Calculated properties

DFT-PBEsol gives the band of the antisymmetric Si-C stretch of CH3 bonded to Si (mixed with the rock of CH3 bonded to Si; skeletal bend at Si bonded to two C and two N; the higher in wavenumber of 2 such; one mode per cell) at the reacting site after the step N-H* + SiMe2(NMe2)2 → N-SiMe2(NMe2)* + HNMe2 on β-Si$_3$N$_4$(0001) with NH$_2$ and NH coverages of 6.0 and 6.0 nm⁻² (1.5 nm² cell) (remark: the product may have lower forms) a mean length of the bonds involved in the stretch of 1.876 Å.
DFT-r2SCAN predicts that an additional W atom in carbon-doped oxide (SiCOH) with one methyl per Si atom (charge +2, Fermi level at mid-gap, mean over cells' lowest sites) (remark: not checked against measurements; the glass is a bond-switching model) has a solution energy with respect to elemental bulk W of 7.64 eV and a formation energy with μ_W set to the energy of an isolated W atom of -0.29 eV.
DFT-r2SCAN gives a single interstitial Rh atom in a-La$_2$O$_3$ (charge -1, mean over cells' lowest sites) (remark: a learned potential made the glass) a Bader charge on the Rh atom of -0.43 e and a M$_{tot}$ of 0.0 Bohr magnetons.
RPBE//rev-vdW-DF2 gives the reaction Hf(CH3)2Cp2* → Hf(CH3)2(Cp)* + (Cp)* on Hf/N-terminated HfN(100) (remark: the saddle is mainly another motion than the bond's breaking) a TS energy vs. gas-phase reactant of 1.87 eV.
DFT-r2SCAN predicts that diamond (Fd-3m) with As on 1.56% of the C sites (2.8×10²¹ cm⁻³) (periodic array of neutral dopants, at the undoped r2SCAN lattice, site symmetry -43m) (remark: not checked against measurements) has a mean nearest-neighbour distance of arsenic of 1.764 Å, a distance of As from the ideal lattice position of 0.00 Å and a mean bond distance between the atom to be replaced and its first neighbours in the perfect host crystal of 1.541 Å.
HSE06 on r2SCAN+rVV10 geometries gives the 16-formula-unit anatase TiO$_2$ cell containing 1 Sc_Ti and 1 Cl_O (lowest arrangement found, stress-free, space group Pm) (remark: not checked against measurements) a theoretical energy band gap of 3.75 eV.
optB88-vdW//rev-vdW-DF2 gives SiH3SiH2SiH2 adsorbed on Si-terminated tetragonal MoSi2(112) precovered with 6.5 Br per nm² (1.24 nm² cell) (remark: the same calculation in rev-vdW-DF2 missed its lab check on clean surfaces; the surface itself rearranges; the layer rearranges into a higher form than its reference, and a lower one may exist; the layer has a lower arrangement that the search missed) a formation energy (reference species: SiH$_4$(g), H$_2$(g)) of -0.20 eV and a change in adsorbate binding energy from the clean surface (positive = weakened, negative = strengthened) of 0.85 eV.
DFT-r2SCAN gives TaC (Fm-3m) (in shear on (001) along [110], other stresses relaxed) (remark: past the first instability in r2SCAN) a minimum eigenvalue of the acoustic tensor at 21% shear strain of 75.4 GPa and a minimum eigenvalue of the acoustic tensor at 24.5% shear strain of 20.3 GPa.
DFT-r2SCAN gives Be incorporated on the Ir sublattice (Be$_{\mathrm{Ir}}$) in IrO$_2$ (P4$_2$/mnm, tetragonal) (remark: not checked against measurements) a dissolution energy of Be with elemental bulk Be and Ir as reference states of -2.16 eV.
ωB97M-V with measured sublimation enthalpies and rev-vdW-DF2's formation energy of the solid predicts that the reaction 5 TiCl4(g) + 32 SiHCl3(g) → Ti5Si3(s) + 29 SiCl4(g) + 16 H2(g) (remark: this method missed its lab check) has a heat of reaction at 298 K (ΔH) of -3.28 eV.
DFT-HSE06 predicts that Ga and Gd co-doped wurtzite AlN (4.17% and 4.17% of cation sites, respectively) (stress-free, one quasi-random Al44Ga2Gd2N48 cell) (remark: the same calculation in r2SCAN+rVV10 missed its lab check) has a kt2 (electromechanical coupling) of 7.1 %.
r2SCAN+rVV10 predicts that a W-site Nb next to a S-site Cl in an unsupported 2H-WS$_2$ monolayer (remark: not checked against measurements) has an association energy (energy cost of separating the pair) for neutral defects of 2.04 eV.
r2SCAN-D4//ωB97X-D3(BJ) predicts that the complex of Hf(CH$_3$O)$_4$ with atomic fluorine that precedes the gas-phase abstraction yielding Hf(CH$_3$O)$_3$(HCHO) and HF (doublet) (remark: not checked against measurements) has a H$_{rel}$ (298 K, separated reactants as zero) of -246.6 kJ mol⁻¹.
DFT-r2SCAN gives a pair made of Si incorporated on the In sublattice and a vacancy on the In sublattice (Si$_{\mathrm{In}}$–V$_{\mathrm{In}}$) in bixbyite In$_2$O$_3$ (Ia$\bar{3}$, cubic) (charge -2, C1 symmetry, local vibrational mode: the 4th highest of 4) (remark: its lab check passed, but had no case like this) an ω$_{harm}$ of 745 cm-1 and an ω$_{harm}$ (defect ²⁸Si → ³⁰Si) of 740 cm-1.
DFT-r2SCAN predicts that a pair made of Zr incorporated on the Si sublattice and a native O interstitial (Zr$_{\mathrm{Si}}$–O$_{\mathrm{i}}$) in alpha-quartz O$_2$Si (in its lowest form at each charge) (remark: depends on the cell's size; not checked against measurements) has a V$_{rel}$ (q = -2, E$_F$ = VBM) of 38.9 Å^3, a relaxation volume in charge state -2 with the Fermi level at the conduction band minimum of 9.1 Å^3, a biaxial strain coefficient of the formation energy ((001) plane, tensile strain positive) in charge state -2, Fermi energy at the valence-band maximum of -170 meV/%, a rate of change of the formation energy with uniaxial-stress tensile strain along [100], q = -2, Fermi energy at the valence band edge, lowest value over orientations of -162 meV/% and an upper limit over orientations of the formation energy vs. tensile strain slope, uniaxial stress along [100], charge -2, Fermi energy at the valence band edge of 24 meV/%.
DFT-HSE06 gives Si on Al's site next to Zr on Al's site in wurtzite AlN (P63mc) (charge +1, spin 1/2, about C1 symmetry, nucleus: Al with 4 N at 1.86 to 1.95 Å, 3.27 Å from the atom with the most spin) (remark: the sign means little, as η is near 1) a ²⁷Al C$_Q$ of 4.38 MHz and an asymmetry parameter of the electric-field-gradient (EFG) tensor of 0.95.
r2SCAN ΔSCF gives a pair made of antisite Ga on the Sb sublattice and the H interstitial (Ga$_{\mathrm{Sb}}$–H$_{\mathrm{i}}$) in zinc blende GaSb (charge -1, atom: Sb with 4 Ga at 2.64 to 2.68 Å, 4.0 Å from the defect) (remark: such values missed their lab check, which had only other elements; one k-point can split like atoms by about 0.3 eV) a ΔBE(Sb 3d) vs. defect-free bulk of -0.29 eV, an initial-state Sb 3d binding-energy shift with respect to the pristine crystal of -0.29 eV and a final-state contribution to the Sb 3d core-level shift relative to the perfect crystal of 0.00 eV.
DD-PBE0 on HSE06 geometries gives the Rh interstitial (Rh$_{\mathrm{i}}$) in sapphire (Al$_2$O$_3$) (charge +2, spin 1/2, about Ci symmetry, nucleus: O with 4 Al at 1.85 to 1.98 Å, 4.67 Å from the atom with the most spin, mean of 2 alike) an a$_{iso}$(¹⁷O) of -3.33 MHz, a ¹⁷O anisotropic hfi parameter (A∥ − a)/2 of -0.69 MHz, a ¹⁷O quadrupolar coupling constant C$_Q$ of 2.29 MHz and a spin density integrated over the atom's Voronoi cell of 0.004 electrons.
ωB97M-V/SMD//B3LYP-D4 with no outer waters predicts that aqueous [Ag(C2H8N2)2]⁺ (roughly tetrahedral, singlet, ligand bound by 4 amine N; ligand, in any protonation state: ethylenediamine) has a HOMO energy of -8.689 eV, an ε$_{LUMO}$ (orbital may be diffuse) of 0.925 eV, an implicit-solvent free energy of solvation of -189.7 kJ mol⁻¹ and a dipole moment in the center-of-mass frame of 0.09 D.
PBEsol on r2SCAN+rVV10 geometries predicts that a free-standing (010) film of 8 cation layers cut from non-polar orthorhombic (Pbcn) ZrO2 (indexed on a 5.0 × 5.6 × 5.2 Å cell, bare) (remark: not checked against measurements; the Pbcn crystal isn't quite a minimum; it may have no barrier to the lower form; only metastable) has a surface formation energy (mean of both faces) of 2.40 J/m² and an energy measured from that of the bulk P21/c monoclinic structure of 648.5 meV per cation.
rev-vdW-DF2//r2SCAN+rVV10 predicts that the etch step (*Ge)GeF3 + F(g) → *Ge• + GeF4(g) (F• breaking the last Ge-Ge back bond; once the site has reacted with 2 F2) on Ge(110) with one F on each top Ge atom (1.36 nm² cell) (remark: r2SCAN+rVV10 missed its lab check on barriers; no saddle was found; other bonds change too; semilocal DFT tends to lower or remove radicals' barriers) has an E$_a$,overall (largest rise from any state to a later one, incl. desorption) of 0.36 eV.
DD-r2SCAN gives a pair made of antisite Si on the C sublattice and the O interstitial (Si$_{\mathrm{C}}$–O$_{\mathrm{i}}$) in 4H-CSi (on the quasi-cubic site of C, net spin 1 μB at charge +3 and 0 μB at charge +2) (remark: one charge is never the lowest (negative U)) a configuration coordinate displacement ΔQ for the +3/+2 transition of 1.43 amu^½ Å and a largest shift in atomic position between the relaxed +3 and +2 charge states of 0.19 Å.
DD-PBE0 on HSE06 geometries gives Ca on Ga's site next to F on N's site in wurtzite GaN (P63mc) (charge 0, spin 1/2, about C1 symmetry, nucleus: Ga with 3 N at 1.96 Å, with the most spin) (remark: this charge is never the stable one; the isotropic part lacks core polarization) an isotropic hf interaction constant a of ⁶⁹Ga of 2061 MHz and a ⁶⁹Ga anisotropic hyperfine parameter b (A∥ = a + 2b) of 96.0 MHz.
DFT-HSE06 gives a pair made of Ag incorporated on the Zn sublattice and N incorporated on the O sublattice (Ag$_{\mathrm{Zn}}$–N$_{\mathrm{O}}$) in B4 OZn (in its lowest form at each charge) (remark: not checked against measurements) a hydrostatic strain-induced shift in formation energy for charge state q = 0 at ΔV/V = -1.5% of 105 meV, a hydrostatic strain-induced shift in formation energy for charge state q = 0 at ΔV/V = +1.5% of -105 meV, a change in defect formation energy at -2% biaxial strain in the (001) plane for charge state 0 of 166 meV, a change in defect formation energy at +2% biaxial strain in the (001) plane for charge state 0 of -206 meV, a change in defect formation energy at -1% strain under uniaxial stress along [100] for charge state 0, most favorable orientation of 8 meV and a change in defect formation energy at +1% strain under uniaxial stress along [100] for charge state 0, most favorable orientation of -44 meV.
ωB97X-D3(BJ) gives the gas-phase reaction of tetracarbonyl(cyclopentadienyl)tantalum with HCOOH to form Ta(HCOO)(CO)$_4$ and cyclopentadiene an activation entropy ΔS‡ at 298 K and 1 bar for the singlet pathway from isolated reactants of -175.4 J/(mol K) and a ZPE contribution to ΔH‡ relative to the separated reactants on the singlet surface of -11.9 kJ mol⁻¹.
RPBE//rev-vdW-DF2 predicts that the reaction HCOOH* → HCOO* + H* on Mo(110) precovered with 4.5 N(CH3)2 per nm² (1.12 nm² cell) (remark: the layer rearranges into a higher form than its reference, and a lower one may exist; an adsorbed state may be short-lived; the barrier may be too high, as the path starts above the reactants' lowest state) has an E$_a$,rev (from separately adsorbed products) of 1.11 eV.
detailed balance with unit sticking on r2SCAN+rVV10//rev-vdW-DF2 predicts that Al(C2H5)2I adsorbed on Al-terminated θ-CuAl2(001) (remark: the same calculation in rev-vdW-DF2 missed its lab check on binding energies) has a log₁₀ of the desorption rate coefficient in s⁻¹ at 200 °C of 0.4.
ωB97M-V//ωB97X-D3(BJ) gives the abstraction (PhEt)Ru(C4H6) + NH$_2$ → Ru(cyclo[C(CH$_2$CH$_2$)CHCHCHCHCH])(CH$_2$CHCHCH$_2$) + NH$_3$ in the gas phase (PhEt: ethylbenzene) a κ$_{Eckart}$ (highest TS, 100 °C) of 10, a κ$_{Eckart}$ (highest TS, 200 °C) of 4.1, a κ$_{Eckart}$ (highest TS, 300 °C) of 2.6 and a κ$_{Eckart}$ (highest TS, 400 °C) of 2.
LAK on r2SCAN geometries predicts that P-4m2 Si$_3$Ge with 3.8×10²⁰ In atoms/cm³ occupying 3.12% of the Ge positions (ordered alloy, periodic array of neutral dopants, at the undoped r2SCAN lattice, no spin-orbit coupling) (remark: not checked against measurements) has a doping-induced shift of the lowest sublevel of the split valence band edge of -0.378 eV, a lowest-sublevel spectral weight of the split valence band edge E$_v$ of 18 %, a dopant-induced energy shift of the second-lowest-lying state split from the valence-band edge of 0.141 eV and a spectral weight in the next-to-lowest level arising from valence band edge splitting of 81 %.
DFT-PBEsol gives Se at the Cu(111)/TiN(111) coincidence interface with N-terminated TiN (one solute atom per 0.66 nm², matched at 4:3 surface cells, rotated by 30°, TiN strained by -2.4% and -2.4%) (remark: the same calculation in r2SCAN missed its lab check; an idealized interface, with no sites tried inside the TiN) a solute-induced change in the work of separation per solute atom in the Rice-Wang model, solute on the Cu side after fracture (negative = embrittling) of -2.14 eV.
HSE06 on r2SCAN geometries gives substitutionally Si-doped MgZnO$_2$ (Pmc21, 6.25% of Zn sites, 1.3×10²¹ cm⁻³) (ordered alloy, periodic array of neutral dopants, at the undoped r2SCAN lattice, no spin-orbit coupling) (remark: not checked against measurements) an E$_F$ relative to the CB edge of 1.655 eV.
r2SCAN+rVV10 gives one Mo atom on free-standing monolayer 1H-MoS2 with two neighbouring empty S columns (remark: not checked against measurements; leaving the opening costs more) an out-of-plane migration barrier through the layer, starting at the deepest site of 1.70 eV.